a-GaZnO (Ga:Zn = 5:1), H atom (of a hydroxyl; nearest O at 0.993 and 1.68 Å; its O has Ga at 1.92 Å (which has 4 O), Ga at 1.95 Å (5 O)) at interstitial H (charge +1; as a hydroxyl; nearest metals Ga at 2.3 Å, Ga at 2.4 Å, Ga at 2.7 Å, Ga at 2.9 Å and Ga at 3.0 Å)
functional: HSE06 on r2SCAN geometries
remark: such values missed their lab check, which had only other elements; a learned potential made the glass
²H quadrupole coupling C_Q (eQV_zz/h): 0.210 MHz
EFG tensor asymmetry: 0.11

amorphous Ga-Zn oxide (Ga:Zn = 1:5), H atom (neighbours Ga at 1.61 Å (which has 3 O), Zn at 1.78 Å (4 O); nearest O at 2.60 and 2.65 Å) at an O vacancy holding one H (charge +1; as H on metal; the missing O was bonded to 1 Ga and 3 Zn; nearest metals Zn at 1.9 Å, Ga at 2.0 Å, Zn at 2.0 Å, Zn at 2.4 Å and Zn at 3.1 Å)
functional: r²SCAN
remark: such values missed their lab check, which had only other elements; a learned potential made the glass
²H quadrupole coupling C_Q (eQV_zz/h): 0.071 MHz
EFG tensor asymmetry: 0.33

a-InGaO (In:Ga = 3:1), H atom (neighbours In at 1.87 Å (which has 6 O), In at 2.14 Å (5 O); nearest O at 2.44 and 2.59 Å; H at 2.20 Å) at an O vacancy holding two H (charge 0; as two H on metals; the missing O was bonded to 3 In and 1 Ga; nearest metals In at 2.1 Å, Ga at 2.2 Å, In at 2.3 Å, In at 2.4 Å and In at 3.3 Å)
functional: LAK on r2SCAN geometries
remark: such values missed their lab check, which had only other elements; a learned potential made the glass
²H quadrupole coupling C_Q (eQV_zz/h): 0.033 MHz
EFG tensor asymmetry: 0.66

a-InGaO (In:Ga = 2:1), H atom (neighbours In at 1.83 Å (which has 4 O), In at 2.37 Å (5 O); nearest O at 2.59 and 2.63 Å) at an O vacancy holding one H (charge -1; as H on metal; the missing O was bonded to 4 In; nearest metals In at 2.0 Å, In at 2.2 Å, In at 2.4 Å, In at 2.6 Å and Ga at 3.4 Å)
functional: HSE06 on r2SCAN geometries
remark: such values missed their lab check, which had only other elements; a learned potential made the glass; it may ionize in a larger cell; metals trap two of the electrons, and in HSE06 such forms are almost never as stable as charge +1; includes a lasting rearrangement of the glass
²H quadrupole coupling C_Q (eQV_zz/h): 0.053 MHz
EFG tensor asymmetry: 0.17

a-InGaZnO4 (cooling rate 3 K/ps), H atom (neighbours Zn at 1.87 Å (which has 3 O), In at 1.94 Å (5 O); nearest O at 2.64 and 2.66 Å) at an O vacancy holding one H (charge +1; as H on metal; the missing O was bonded to 2 In and 2 Zn; nearest metals Zn at 1.9 Å, In at 2.0 Å, Zn at 2.3 Å, In at 2.4 Å and Ga at 3.4 Å)
functional: r²SCAN
remark: such values missed their lab check, which had only other elements; a learned potential made the glass
²H quadrupole coupling C_Q (eQV_zz/h): 0.047 MHz
EFG tensor asymmetry: 0.17

non-crystalline In–Ga–Zn oxide with [In]:[Ga]:[Zn] = 2:3:1, H atom (of a hydroxyl; nearest O at 0.983 and 1.86 Å; its O has Ga at 1.88 Å (which has 4 O), In at 2.17 Å (5 O)) at an O vacancy holding two H (charge +2; as one H on metal and a hydroxyl; the missing O was bonded to 1 In and 2 Ga; nearest metals Ga at 1.9 Å, In at 1.9 Å, Ga at 3.1 Å, Ga at 3.2 Å and Ga at 3.6 Å)
functional: LAK on r2SCAN geometries
remark: such values missed their lab check, which had only other elements; a learned potential made the glass; includes a lasting rearrangement of the glass
²H quadrupole coupling C_Q (eQV_zz/h): 0.238 MHz
EFG tensor asymmetry: 0.13

amorphous In-Ga-Zn oxide (In:Ga:Zn = 3:1:1), H atom (neighbours In at 1.86 Å (which has 5 O), In at 1.93 Å (5 O); nearest O at 2.51 and 2.52 Å) at interstitial H (charge -1; as H on metal; nearest metals In at 1.9 Å, In at 1.9 Å, Ga at 3.2 Å, Ga at 3.3 Å and Ga at 3.3 Å)
functional: LAK on r2SCAN geometries
remark: such values missed their lab check, which had only other elements; a learned potential made the glass; usually not the lowest form at this charge
²H quadrupole coupling C_Q (eQV_zz/h): 0.048 MHz
EFG tensor asymmetry: 0.57

non-crystalline In–Ga–Zn oxide with [In]:[Ga]:[Zn] = 1:2:1, H atom (of a hydroxyl; nearest O at 0.967 and 2.51 Å; its O has Ga at 1.90 Å (which has 4 O), Ga at 1.95 Å (5 O)) at interstitial H (charge +1; as a hydroxyl; nearest metals Ga at 2.4 Å, Ga at 2.5 Å, Zn at 2.9 Å, In at 3.1 Å and Ga at 3.2 Å)
functional: r²SCAN
remark: such values missed their lab check, which had only other elements; a learned potential made the glass
²H quadrupole coupling C_Q (eQV_zz/h): 0.295 MHz
EFG tensor asymmetry: 0.08

non-crystalline In–Ga–Zn oxide with [In]:[Ga]:[Zn] = 2:1:3, H atom (neighbours Zn at 1.55 Å (which has 3 O), Zn at 1.75 Å (4 O), Zn at 1.92 Å (4 O); nearest O at 2.13 and 2.72 Å) at interstitial H (charge -1; as H on metal; nearest metals Zn at 1.5 Å, Zn at 1.8 Å, Zn at 1.9 Å, Zn at 2.9 Å and Zn at 3.4 Å)
functional: r²SCAN
remark: such values missed their lab check, which had only other elements; a learned potential made the glass; usually not the lowest form at this charge; includes a lasting rearrangement of the glass
²H quadrupole coupling C_Q (eQV_zz/h): 0.087 MHz
EFG tensor asymmetry: 0.35

a-InGaO (In:Ga = 1:1), H atom (of a hydroxyl; nearest O at 0.976 and 1.96 Å; its O has In at 2.18 Å (which has 5 O), In at 2.18 Å (6 O), In at 2.39 Å (6 O)) at interstitial H (charge +1; as a hydroxyl; nearest metals In at 2.5 Å, In at 2.6 Å, In at 2.7 Å, Ga at 2.8 Å and Ga at 2.8 Å)
functional: HSE06 on r2SCAN geometries
remark: such values missed their lab check, which had only other elements; a learned potential made the glass; includes a lasting rearrangement of the glass
²H quadrupole coupling C_Q (eQV_zz/h): 0.263 MHz
EFG tensor asymmetry: 0.05

non-crystalline In–Ga–Zn oxide with [In]:[Ga]:[Zn] = 1:4:1, H atom (neighbours Ga at 1.58 Å (which has 3 O), In at 2.41 Å (5 O); nearest O at 2.76 and 2.78 Å) at an O vacancy holding one H (charge +1; as H on metal; the missing O was bonded to 1 In, 2 Ga and 1 Zn; nearest metals Ga at 1.8 Å, In at 2.3 Å, Ga at 2.8 Å, Zn at 2.9 Å and Zn at 3.2 Å)
functional: HSE06 on r2SCAN geometries
remark: such values missed their lab check, which had only other elements; a learned potential made the glass
²H quadrupole coupling C_Q (eQV_zz/h): 0.069 MHz
EFG tensor asymmetry: 0.17

a-InGaO (In:Ga = 1:2), H atom (of a hydroxyl; nearest O at 0.973 and 1.96 Å; its O has Ga at 1.90 Å (which has 3 O), Ga at 1.94 Å (5 O)) at interstitial H (charge -1; as a hydroxyl; nearest metals Ga at 2.5 Å, Ga at 2.6 Å, In at 2.8 Å, In at 3.0 Å and In at 3.1 Å)
functional: r²SCAN
remark: such values missed their lab check, which had only other elements; a learned potential made the glass; metals trap two of the electrons, and in HSE06 such forms are almost never as stable as charge +1; includes a lasting rearrangement of the glass
²H quadrupole coupling C_Q (eQV_zz/h): 0.263 MHz
EFG tensor asymmetry: 0.10

non-crystalline In–Ga–Zn oxide with [In]:[Ga]:[Zn] = 4:1:1, H atom (neighbours Zn at 1.64 Å (which has 3 O), In at 2.06 Å (6 O); nearest O at 2.56 and 2.63 Å; H at 2.09 Å) at an O vacancy holding two H (charge 0; as two H on metals; the missing O was bonded to 3 In and 1 Zn; nearest metals In at 2.2 Å, Zn at 2.2 Å, In at 2.3 Å, In at 2.5 Å and Ga at 3.2 Å)
functional: HSE06 on r2SCAN geometries
remark: such values missed their lab check, which had only other elements; a learned potential made the glass
²H quadrupole coupling C_Q (eQV_zz/h): 0.049 MHz
EFG tensor asymmetry: 0.50